r²SCAN predicts that SrNi₂Ga₂ intermetallic [I4/mmm, #139] has a real relative permittivity (n² − k²) at 633 nm of -5.4 and a dielectric loss factor ε″ at 633 nm wavelength of 11.